Calculated properties

gas-phase ion-pair formation e⁻ + Zr(OMe)4(NCMe) → Zr(OMe)4⁻ + MeCN⁺ + e⁻, NCMe: acetonitrile by r²SCAN-D4//ωB97X-D3(BJ) (remark: not checked against measurements) → thermochemical onset at 0 K 12.34 eV
interstitial O atom near the interface of Al<sub>2</sub>O<sub>3</sub> with Al<sub>0.25</sub>Ga<sub>0.75</sub>N(0001), 3.8 Å on the Al<sub>2</sub>O<sub>3</sub> side of interface 1 (Ga-face Al<sub>0.25</sub>Ga<sub>0.75</sub>N(0001)/a-Al<sub>2</sub>O<sub>3</sub>), bonded to 2 Al + 1 O at charge 0 and to 3 Al at charge -2 by DFT (r2SCAN) (remark: one site in one model; the same calculation in HSE06 missed its lab check) → effective Hubbard correlation energy U of the defect at charge -1 0.01 eV
bare (1-102) surface of α-Al<sub>2</sub>O<sub>3</sub>, O atom (in C5H7O2; bonded to C, and to Al of the surface; accepting an H bond from O; one of 2 alike) of reacted acetylacetone (enol) (split into C5H7O2 (on Al) and H (on O)), coverage = 0.82/nm2 by r²SCAN ΔSCF on r²SCAN+rVV10 geometries (remark: other products may be lower) → binding energy E<sub>b</sub> of the oxygen 1s level with respect to the vacuum level of the surface without adsorbates (calibrated to one measured line) 536.99 eV, binding energy offset of the oxygen 1s photoemission peak from the substrate's own peak 0.97 eV, initial-state component of the O 1s binding energy shift with respect to the substrate line 0.76 eV, final-state term of ΔE<sub>B</sub>(O 1s) relative to the substrate peak 0.21 eV
W (wolfram) (#229), ordered alloy with nickel at a site fraction x = 1/16 on the tungsten sublattice, neutral W<sub>15</sub>Ni supercell, space group Pm-3m, uniaxial tension along [100], transverse stresses relaxed by DFT-PBEsol (remark: not checked against measurements; earlier instabilities weren't tested) → ideal tensile strength (first maximum of the true stress) 23.6 GPa, engineering tensile strain at peak stress 12.5 %, solute-induced relative change in the host's ideal strength in tension -20.8 %
HfO2 (Pca21), C on O's site next to Mg on Hf's site, charge -1, at a 3-fold site of O, C1 symmetry, local vibrational mode: the only one, mainly a stretch of O-C by DFT (r2SCAN) → proportion of the vibrational mode's kinetic energy localised on the carbon of the defect 0.65, squared amplitude of the normalised mass-weighted eigenvector on one O atom at a distance of 1.43 Å from the defect C 0.33
B-doped InSb (F-43m, 4.5×10²⁰ cm⁻³, 3.12% of In sites substituted), neutral dopant in a periodic supercell, lattice parameters fixed at undoped r2SCAN+rVV10 values, -43m site symmetry by DFT (r2SCAN) (remark: not checked against measurements) → average B nearest-neighbor distance 2.385 Å, off-site displacement of the boron atom 0.00 Å, average distance from the original host atom to its nearest neighbors before substitution 2.824 Å
3C-carborundum, zinc-for-silicon substitution, 3C polytype, charge +1, spin 3/2, about Td symmetry, nucleus: Zn with 4 C at 2.07 Å, part of the defect, 2.07 Å from the atom with the most spin by r²SCAN on HSE06 geometries → C<sub>Q</sub>(⁶⁷Zn) 0.00 MHz, spin-up minus spin-down electron count in the atom's Voronoi cell 0.217 electrons
gas-phase WOF<sub>4</sub> + (CH<sub>3</sub>)<sub>3</sub>CNH<sub>2</sub> ⟶ WO((CH<sub>3</sub>)<sub>3</sub>CNH)F<sub>3</sub> + HF by r²SCAN-D4//ωB97X-D3(BJ) (remark: the same calculation in ωB97M-V missed its lab check on transition metals' reaction enthalpies) → H(products) − H(reactants) at 298 K 31.3 kJ/mol
TiSi (Pnma), dissolved Os, rich limits set by the pure elements or spontaneous vacancies, ignoring other compounds by optB86b-vdW on r²SCAN geometries (remark: the same calculation in r2SCAN missed its lab check) → Q (V_Ti mechanism, equilibrium, Ti-rich, from the most stable site) 7.88 eV, activation energy for Ti-vacancy-mediated diffusion at equilibrium under Si-rich conditions, referenced to the most stable site 4.42 eV
amorphous oxide of In and Ga in the atomic ratio 1:2, O atom (neighbours Ga at 1.81 Å (which has 4 O), Ga at 1.90 Å (5 O), In at 2.08 Å (5 O)), undefected host, quenched structure no. 8, broadening width 1 eV, energies corrected to reproduce the experimental peak in ZnO by r²SCAN with half a core hole (remark: not checked against measurements; a learned potential made the glass) → oxygen K-edge photoabsorption cross section at peak 1 of 3 0.99 Mb, O K-edge XANES peak height (absolute cross section, 2nd of 3 peaks) 1.00 Mb, photoabsorption cross-section σ at the 3rd of 3 O K-edge peaks 0.86 Mb
amorphous oxide of Ga and Zn in the atomic ratio 2:1, Zn atom (bonded to 4 O; 3.82 Å from the defect) at interstitial H (charge -1; as H on metal; nearest metals Ga at 1.6 Å, Ga at 2.0 Å, Ga at 2.5 Å, Ga at 3.1 Å and Zn at 3.4 Å) by DFT (r2SCAN) (remark: such values missed their lab check; a learned potential made the glass; usually not the lowest form at this charge) → C_Q(⁶⁷Zn) -13.4 MHz, asymmetry parameter of the nuclear quadrupole interaction 0.32
S-decorated regular Si-Si bond near the Si<sub>4</sub>O<sub>5</sub>N<sub>2</sub>/Si(001) interface, in the amorphous Si<sub>4</sub>O<sub>5</sub>N<sub>2</sub>, 0.1 Å away from interface 2 by hybrid DFT (HSE06) (remark: one site in one model; a lower state of another sort isn't counted; the passivant doesn't stay bonded at the defect; includes a wider rearrangement of the stack; not checked against measurements) → passivation reaction energy (negative if exothermic) exchanging atoms with orthorhombic S8 (Fermi level at mid-gap of Si) -0.67 eV, defect passivation reaction energy from H<sub>2</sub>S evolving H<sub>2</sub>, exothermic negative, E<sub>F</sub> at midgap of Si -0.25 eV
β-trisilicon tetranitride (#176), defect pair of a carbon-for-silicon substitution and a titanium-for-silicon substitution, charge -3, spin 1/2, about C1 symmetry, nucleus: Si with 4 N at 1.65 to 1.75 Å, 3.08 Å from the atom with the most spin by PBEsol on HSE06 geometries → spin-up minus spin-down electron count in the atom's Voronoi cell 0.006 electrons
wurtzite zinc monoxide, defect pair of a silver-for-zinc substitution and a lithium interstitial defect, charge +1, Cs symmetry, local vibrational mode: the 2nd highest of 5 by RPBE at r²SCAN's lattice (remark: its lab check passed, but had no case like this; may lie within the host's longitudinal optical band) → harmonic vibrational frequency 593 cm^-1
amorphous oxide of In and Zn in the atomic ratio 2:1, O atom (neighbours Zn at 1.88 Å (which has 5 O), Zn at 1.90 Å (4 O), In at 2.05 Å (5 O)), undefected host, quenched structure no. 8, broadening width 1 eV, energies corrected to reproduce the experimental peak in ZnO by r²SCAN with half a core hole (remark: such values missed their lab check; a learned potential made the glass) → O K-edge absorption onset at a cross section of 0.25 Mb 531.11 eV, absorption-weighted mean photon energy ⟨E⟩ at the O K edge from 528 to 548 eV 538.82 eV, O K-edge NEXAFS peak position (1st of 5) 533.1 eV, energy of the 2nd of 5 peaks in the O K-edge XANES 536.6 eV, O K-edge XANES peak position (peak 3 of 5) 541.3 eV, energy position of peak 4 of 5 in the O K-edge X-ray absorption near-edge structure 543.7 eV
La<sub>2</sub>Si<sub>2</sub>O<sub>7</sub> glass, reaction La-O + HCl → La-Cl + H-O of one molecule with one La-O bond, product configuration, at one 2.41 Å La–O bond chosen for a low transition state, attacked La bonded to 7 O, leaving O bonded to 1 Si and 2 La at 97° and 121° to it by r²SCAN+rVV10 (remark: a learned potential made the glass; other bonds change too; the molecule falls apart with no barrier; the attacked bond doesn't fully break) → La–O distance for the scissile bond (attacked to departing atom) 2.71 Å, distance between the attacked La and the Cl of the molecule 3.34 Å, separation between the incoming molecule's Cl and the transferred H 2.09 Å, O(leaving)–H(transferred) distance 0.99 Å
Si-Si cleavage by F⁻(aq) in SiGe modeled as the SiF<sub>3</sub>-Si(SiH<sub>3</sub>)<sub>2</sub>GeH<sub>3</sub> cluster, 3 extra explicit H2O, [etchant] = 1 M, associative pathway by ωB97M-V/SMD//B3LYP-D4 (remark: this method missed its lab check; the vibrations don't confirm a saddle) → gas-phase electronic contribution to the activation free energy at 25 °C 47.3 kJ/mol, implicit solvation contribution to the free energy barrier at 25 °C -10.5 kJ/mol, ZPE contribution to ΔG‡ at 25 °C 0.3 kJ/mol, thermal enthalpy part of the Gibbs energy barrier at 25 °C -6.1 kJ/mol, −TΔ‡S (25 °C) 10.1 kJ/mol
surface reaction HCOOH_ads → CHOH_ads + O_ads on Mo(110) with 2.7 × 10¹⁴ cm⁻² of preadsorbed CH<sub>2</sub>CHCH<sub>2</sub>, simulation cell of 1.12 nm² in the surface plane by rev-vdW-DF2 → stretched O-C bond length in the TS geometry (bond breaking) 1.92 Å, ν‡ (magnitude of the imaginary frequency, fixed slab) 357 cm^-1, Bader charge on the adsorbate in the transition state (net) -1.19 e, zero-point energy correction to the forward activation energy -0.05 eV
PtSSe/SnS<sub>2</sub> heterobilayer (PtSSe on top, ordered S-Pt-Se from the bottom) at the midpoint between the AbC AbC and AbC BcA stackings, site letters run upward, cations lowercase and anions uppercase, layers constrained to equal in-plane lattice constants by rev-vdW-DF2 (remark: not checked against measurements) → electrostatic potential jump from the vacuum below to the vacuum above 618.6 mV
one Zr atom on a free-standing octahedral (1T) HfSe<sub>2</sub> monolayer missing one Se atom from the upper face and a nearest Se atom from the lower face by RPBE on r²SCAN+rVV10 geometries (remark: not checked against measurements; the empty opening is metastable; assumes that the spin changes freely) → through-plane migration barrier across the sheet from the landing site 1.31 eV, permeation barrier across the sheet, referenced to the lowest-energy site 1.32 eV
a shorted capacitor of wurtzite Al0.86Sc0.14N (0001) between N-ended TaN(111) electrodes, 8 cation planes thick, ordered alloy with zigzag chains of the rarer cation, rock-salt TaN strained to fit the film, abrupt single-domain model by HSE06 band edges on the r²SCAN+rVV10 line-up (remark: this method missed its lab check; an electrode reconstructed) → n-type SBH (polarization away from the interface) 2.68 eV, electron barrier Φ<sub>e</sub> at the interface with positive bound polarization charge 2.63 eV, depth of the valence-band maximum below the electrode Fermi level (P away from the interface) 2.13 eV, depth of the valence-band maximum below the electrode Fermi level (P toward the interface) 2.18 eV
Al(CH3CH(CH2)CH3)3 adsorbed on Al-terminated RuAl(100) precovered with 1.9 acac per nm², 1.61 nm² cell, acac: acetylacetonate by rev-vdW-DF2 → d<sub>min</sub>(C–Al), adsorbate C to surface Al 2.53 Å, longest Al-C bond length in the adsorbate 2.09 Å, longest intra-adsorbate C-C bond length 1.54 Å
SiH<sub>3</sub>SiH<sub>2</sub>SiH<sub>2</sub>/NbSi<sub>2</sub>(10-12) (Si termination, CH<sub>3</sub> precoverage 7.8 nm⁻²), simulation cell of 1.53 nm² in the surface plane by RPBE//rev-vdW-DF2 (remark: the same calculation in rev-vdW-DF2 missed its lab check on clean surfaces; the surface itself rearranges; an adsorbed state may be short-lived; may include a further rebuilding of the surface) → formation energy with SiH<sub>4</sub>(g) and H<sub>2</sub>(g) as reference states 1.25 eV, change in adsorption energy relative to the clean surface (positive = weaker binding) 1.68 eV
the product complex of the gas-phase silylation Sc(N(CH3)2)3 + Si2H6 → Sc(N(CH3)2)2(SiH3) + SiH3N(CH3)2, singlet by ωB97X-D3(BJ) → relative entropy at 298 K and 1 bar (vs. separated reactants) -169.9 J/(mol K), sum of Hirshfeld charges on the atoms of the first reactant 0.17 e
gas-phase reaction Hf(MeCp)2(CH3)2 + cyclo[OSiH2OSiH2OSiH2] → Hf(OSiH2OSiH2OSiH2(cyclo[C(CH3)CHCHCHCH]))(MeCp)(CH3)2, second reactant: a molecular model of a siloxane ring of three Si; surface modeled: silica by transition-state theory with Eckart tunneling on PBE0-D3(BJ)//ωB97X-D3(BJ) (remark: not checked against measurements; another of the model's groups binds in the highest saddle, which may lie too low) → log10(k<sub>∞</sub>/cm³ molecule⁻¹ s⁻¹) at 100 °C -41.6, log10(k<sub>∞</sub>/cm³ molecule⁻¹ s⁻¹) at 200 °C -36.2, log10(k<sub>∞</sub>/cm³ molecule⁻¹ s⁻¹) at 300 °C -32.7, log10(k<sub>∞</sub>/cm³ molecule⁻¹ s⁻¹) at 400 °C -30.1
amorphous oxide of Ga and Zn in the atomic ratio 5:1, O atom (bonded to 3 Ga; 3.74 Å from the defect) at interstitial H (charge -1; as H on metal; nearest metals Ga at 1.6 Å, Ga at 2.7 Å, Ga at 3.2 Å, Ga at 3.2 Å and Zn at 3.4 Å) by DFT (r2SCAN) (remark: such values missed their lab check; a learned potential made the glass; usually not the lowest form at this charge; includes a lasting rearrangement of the glass) → NQCC C_Q for ¹⁷O 5.27 MHz, asymmetry parameter of the nuclear quadrupole interaction 0.30
interstitial F near the a-Al<sub>2</sub>O<sub>3</sub>/a-InGaZn<sub>4</sub>O<sub>7</sub> interface, d = 5.3 Å from interface 1 into a-Al<sub>2</sub>O<sub>3</sub>, bonding: 2 Al (q = +1), 1 Al (q = -1) by hybrid DFT (HSE06) (remark: one site in one model; the glass itself may hold the carrier; includes a wider rearrangement of the stack; involves a charge at which the stack's own anions bond to each other; its depth differs with its charge; this method missed its lab check; includes rebonding) → ΔQ between the relaxed geometries of charge states +1 and -1 23.2 amu^½ Å
SiH(CH<sub>3</sub>)<sub>3</sub> adsorbed on Ru(0001) precovered with hexafluoroacetylacetonate at 1.3 per nm², 1.59 nm² cell, hfac: hexafluoroacetylacetonate by r²SCAN+rVV10//rev-vdW-DF2 (remark: the same calculation in rev-vdW-DF2 missed its lab check on clean surfaces; an adsorbed state may be short-lived; it may split as it lands) → adsorption energy E<sub>ads</sub> (negative = bound) -1.47 eV
cubic yttrium sesquioxide, bismuth-for-yttrium substitution, charge -3, spin 1/2, on the Y site with 6 O at a mean 2.28 Å, about C1 symmetry, nucleus: Bi with 2 O at 2.36 to 2.41 Å, part of the defect and with the most spin by DD-PBE0 on HSE06 geometries (remark: this charge is never the stable one) → spin-up minus spin-down electron count in the atom's Voronoi cell 0.489 electrons
m-ZrO<sub>2</sub>(-111) fluorinated to 18.0 F per nm², reaction Zr* + 4 F* + 4 HNMe2(g) → Zr vacancy + Zr(NMe2)4(g) + 4 HF(g) at a top Zr atom (originally bonded to 6 F; already out on the surface, 6.4 Å from its lattice site), on a reconstructed surface, cell area 1.33 nm² by ωB97M-V//r²SCAN+rVV10 (remark: r2SCAN+rVV10 missed its lab check on which materials etch; the surface has many rebuilt forms, and lower ones may exist; the surface is metastable, as it has a lower form) → overall reaction energy, normalized per atom removed 7.46 eV
C2* on Al-terminated NiAl(100) by r²SCAN+rVV10//rev-vdW-DF2 (remark: the same calculation in rev-vdW-DF2 missed its lab check) → formation energy with CH<sub>4</sub>(g) and H<sub>2</sub>(g) as reference states 3.53 eV
the reaction Ir(C2H4)2(Cp)* → Ir(C2H4)2* + (Cp)* on Ir(100) by harmonic transition-state theory on optB88-vdW//rev-vdW-DF2 (remark: the same calculation in rev-vdW-DF2 missed its lab check on barriers; DFT didn't follow the whole path) → log₁₀ of the forward rate constant k<sub>f</sub> (s⁻¹) at 200 °C 10.4, log₁₀ of the forward rate constant k<sub>f</sub> (s⁻¹) at 300 °C 10.7, log₁₀ of the forward rate constant k<sub>f</sub> (s⁻¹) at 400 °C 10.9, reactive sticking coefficient at 300 °C (log10) 0.0